compound  symmetry  case  functional  remark  result
NH3-aided reaction of Si(OH)3-NH2 (SiN cluster model) with liquid water to break the Si-N bond  -  3 further explicit waters, etchant at 1 mol/L, associative path  ωB97M-V/C-PCM//B3LYP-D4  this method missed its lab check  free energy of the pre-reaction complex with respect to the isolated reactants at 25 °C 32.2 kJ/mol; Gibbs energy of activation for TS1 measured from the separated reactants (Si-O formation and H transfer, 25 °C) 53.7 kJ/mol; relative Gibbs energy of intermediate 1 (adduct, 25 °C, separated reactants = 0) 29.0 kJ/mol; Gibbs free energy of the second intermediate (adduct) relative to the separated reactants at 25 °C 0.9 kJ/mol; ΔG(TS3, Si–N cleavage) vs. separated reactants at 25 °C 8.9 kJ/mol; Gibbs free energy change from the separated reactants to the product complex at 25 °C -38.5 kJ/mol
Al2O3  -  Al primary knock-on atom (PKA), corundum structure, bonded to 6 O, 190-atom cell at 0 K, kicked along [1 -0.1 -0.9 0.02], 42° from pointing at a bonded neighbour, on a line that passes 0.5 Å from the Al atom 2.8 Å ahead, one trajectory after a recoil of 88.7 eV  r2SCAN molecular dynamics  -  PKA kinetic energy at t = 406.73 fs 0.03 eV
Cu2O(100) with 5.6 bridging OH per nm² (a model of copper's native oxide) versus methylated amorphous SiO2 (a model of SiOCH), with 2.8 Si-CH3 and 1.4 OH per nm²  -  initial uptake of bis(ethylcyclopentadienyl)ruthenium with no inhibitor, precursor at 10 Pa  transition-state theory on optB88-vdW//r2SCAN+rVV10 (no better than guessing on published processes)  r2SCAN+rVV10 missed its lab check on sticking probabilities; first steps on ideal surfaces, not a film's selectivity; one patch of a glass that a learned potential made; the slab may have a lower form; this approach missed its lab check on selectivity; uptake on SiOCH may be too high; uptake on oxidised Cu may be too high  log10(rate on oxidised Cu / rate on SiOCH) at 250 °C 6.1; log10(rate on oxidised Cu / rate on SiOCH) at 350 °C 4.5
scission of a ring bond in cyclo[CCCH2CH2CCCH2CH]*, yielding CCH2CH2CCCH2CHC*, on Ir(111)  -  -  harmonic transition-state theory on rev-vdW-DF2  this method missed its lab check on barriers  200 °C forward rate constant, log10(k/s⁻¹) 2.8; 300 °C forward rate constant, log10(k/s⁻¹) 4.6; 400 °C forward rate constant, log10(k/s⁻¹) 5.9; 300 °C reverse rate constant, log10(k/s⁻¹) -2.9
AlH(CH3)Br* on Al/Sc-terminated Al3Sc(111)  -  -  rev-vdW-DF2  some starts fell apart, so it may be short-lived  minimum Al(ads)-Al(surf) bond distance 2.62 Å; shortest interfacial Al–Sc bond, adsorbate Al to surface Sc 2.90 Å; shortest interfacial Br–Sc bond, adsorbate Br to surface Sc 2.88 Å; shortest interfacial H–Al bond, adsorbate H to surface Al 1.82 Å; shortest interfacial H–Sc bond, adsorbate H to surface Sc 2.11 Å; Al-Br bond length of the adsorbed species 2.43 Å
a free-standing (001) film of 6 cation layers cut from monoclinic (P21/c) HfO2  -  with 4 H2O taken up on each face per 26 Å² cell  HSE06 on r2SCAN+rVV10 geometries  this method missed its lab check; some molecules are loosely bound and turn easily; sensitive to the arrangement of H; the k-mesh can miss a band edge  E_vac − E_VBM(bulk) averaged over both surfaces 7.47 eV
aqueous conversion of [Si(C4H4O5)(OH)2(H2O)] (trigonal bipyramidal, singlet, ligand bound by 1 alcohol O and 1 carboxyl O, protonated at carboxyl O) to [Si(C4H5O5)(OH)3] (tetrahedral, singlet, ligand bound by 1 alcohol O, protonated at carboxyl O ×2)  -  balanced by liquid water; ligand, in any protonation state: L-malate  LC-ωPBE-D3(BJ)/SMD//B3LYP-D4 with no outer waters  not checked against measurements  standard Gibbs energy difference (products − reactants) at 25 °C -7.9 kJ/mol
low quartz (SiO2)  -  As-on-O substitution (As_{O}), net spin 0 μB at charge +3 and 1 μB at charge +2  HISS  it has rearranged away from the named sites; an unsure charge correction; a lower state was found; such values missed their lab check  vertical emission energy for radiative electron capture at charge state +3 4.87 eV; vertical defect-to-conduction-band transition energy, initial charge +2 8.95 eV; Franck-Condon photoionization energy for hole release from charge +3 4.11 eV
gas-phase reaction AlI3 + HF → AlFI2 + HI  -  -  PBE0-D3(BJ)  -  reaction enthalpy ΔHr at T = 298 K -19.8 kJ/mol; reaction entropy change at 298 K, 1 bar 15 J/(mol K)
Si–H bond oxidation by peracetic acid (PAA) in water for the Si(GeH3)F2-H cluster model of SiGe  -  3 further explicit waters, etchant at 1 mol/L, multistep oxidation  ωB97M-V/SMD//B3LYP-D4  this method missed its lab check; the change with temperature is unreliable  activation free energy at 80 °C (largest rise from the reactants or any earlier minimum) 86.0 kJ/mol; log₁₀(k_TST/s⁻¹) per bond (80 °C, [etchant] = 1 M) 0.1
substitutional chlorine impurity (Cl_O) in amorphous In2O3  -  at an O site originally bonded to In at 2.09 Å, In at 2.14 Å, In at 2.21 Å, In at 2.27 Å  HISS  a learned potential made the glass; not checked against measurements; one site in one model; a lower form of another sort isn't counted  O-vacancy filling reaction energy vs. ½Cl2 (q_empty = 0, q_filled = +1, EF at CBM, favorable below zero) -1.59 eV; O-vacancy filling reaction energy vs. ½Cl2 (q_empty = +2, q_filled = +1, EF at CBM, favorable below zero) -1.62 eV
AlIr  Pm-3m, cubic  H in an interstitial position (H_{i}), most stable site, H next to 2 Ir and 4 Al  r2SCAN  the real crystal is probably full of vacancies, unlike this ideal one  partial charge on hydrogen from Bader analysis -0.28 e; Bader atomic volume of hydrogen 3.2 Å³